- TaNb$_3$ [Fm$\bar{3}$m]: r²SCAN formation energy 0.00 eV per atom
- YPaN2Te [I4mm]: r²SCAN formation energy -1.95 eV per atom
- ScRh$_2$IrB [P4/mmm]: r²SCAN formation energy -0.78 eV per atom
- Cs2PaI8 [C2/m]: r2SCAN+rVV10 formation energy -1.15 eV per atom
- RbLiHgTe$_2$ [I$\bar{4}$m2]: r2SCAN+rVV10 formation energy -0.88 eV per atom
- SnSb$_4$O$_{12}$ [I4/mmm]: r²SCAN formation energy -1.40 eV per atom
- AgPdTi2F11 [C2/m]: r²SCAN formation energy -2.86 eV per atom
- Hf$_2$TaAl [P4/mmm]: r²SCAN formation energy -0.18 eV per atom
- Tl$_3$CdFe$_2$F$_9$ [C2]: r2SCAN+U formation energy -2.30 eV per atom
- Ca$_2$Ni$_3$PtGe$_4$ [P$\bar{4}$m2]: r²SCAN formation energy -0.61 eV per atom
- Ba$_2$Pt$_2$Sb [C2/c]: r2SCAN+rVV10 formation energy -0.95 eV per atom
- Ga2Te3 [C2/m]: r2SCAN+rVV10 formation energy -0.28 eV per atom; vs lab value: Ga2Te3 (α, F-43m): formation enthalpy = -0.495 eV/atom